Q: What does r²SCAN give for chalcopyrite BeP2Si?
A: The orientationally averaged electronic relative permittivity εr,∞ is 8.680 and the static refractive index n(0) averaged over directions is 2.946.

Task: estimate the GGA-PBEsol result for TaW5 [Cmmm] (under 6 GPa pressure).
Answer: minimum optical phonon frequency ω_min at the Γ point (imaginary modes negative) 152.3 1/cm

Q: What does r²SCAN give for GeMo5Si4 [P4/mmm]?
A: The density is 7.806 g/cm^3, the average distance from each atom to its closest neighbor is 2.628 Å, the unit-cell parameter a is 3.057 Å, the unit-cell edge length c is 15.14 Å and the mean distance between the Mo site and its first-shell neighbors is 2.738 Å.

Task: estimate the r²SCAN result for CdCu3 [Pm-3m].
Answer: λ 0.246 and 300 K electron mean free path 20.83 nm

Q: What does PBEsol+SOC give for Rh3Cu2In [P4/mmm]?
A: The electronic density of states near the Fermi level (within about 0.2 eV) is 1.201 states/eV per atom, the max. atomic spin moment ms is 0.617 μ_B and the maximum on-site orbital magnetic moment (absolute value) is 0.090 μ_B.

Q: What does LDA give for Mo3Ti [Immm]?
A: The electronic density of states near the Fermi level (within about 0.4 eV) is 0.799 states/eV per atom.

Task: estimate the r²SCAN result for AlAuInSc [Pmmm] (constrained to the ScInGaAl lattice) (remark: doubtful).
Answer: mean Fermi speed 7.211 10⁵ m/s

Q: What does SCAN+rVV10 give for RuSeZr [F-43m]?
A: The electronic density of states near the Fermi level (within about 0.2 eV) is 0.097 states/eV per atom.

Task: estimate the B3PW91 result for Cu2GaInSe2Te2 [C2].
Answer: calculated minimum direct band gap 1.204 eV

Q: What does r²SCAN give for CdS3Zn2 [I-4m2] (+3% (001) biaxial strain)?
A: The average κL at 300 K is 10.67 W/mK, the 300 K lattice thermal conductivity (LTC) transverse to the c axis is 11.77 W/mK and the average lattice thermal conductivity of the isotopically pure crystal at 300 K is 11.20 W/mK.

Task: estimate the r²SCAN result for AgCuAl2 [I-4m2] (remark: without LO-TO splitting).
Answer: highest-frequency Γ mode without LO–TO splitting 322 1/cm

Task: estimate the GGA-PBEsol result for BiScSe3 [P2_1/m] (remark: doubtful).
Answer: static εr 31.7